Calculated properties

Formula	Symmetry	System	Theory	Remark	Result
Ni<sub>2</sub>AuIn<sub>2</sub>	P4/mbm, tetragonal	(100) surface, t<sub>film</sub> = 13.7 Å	r²SCAN	-	D(E) averaged from about 0.2 eV below to about 0.2 eV above E<sub>F</sub> 0.527 states/eV per atom
zirconium(IV) molybdate	P-3m1, trigonal	-	PET-OMat-S+D3(BJ) (machine-learned potential)	-	elastic constant C<sub>11</sub> 88.91 GPa; elastic constant C<sub>12</sub> 69.43 GPa; elastic constant C<sub>13</sub> 21.22 GPa; elastic constant C<sub>33</sub> 16.32 GPa; elastic constant C<sub>44</sub> 4.32 GPa
ClMoO<sub>5</sub>PRb (1 0 0) surface	#129	film 9.7 angstroms in thickness	SOGGA	-	maximum spin magnetic moment on a single atom 0.827 μB
Hf<sub>2</sub>Sn<sub>3</sub>S<sub>10</sub>	P-3m1, trigonal	neutral V<sub>S</sub> center (site 5 of 5), 45 atoms per supercell, pure elements as reference	HSE06+D3(BJ)	doubtful: it includes the strain energy of another functional's geometry	energy of formation 2.07 eV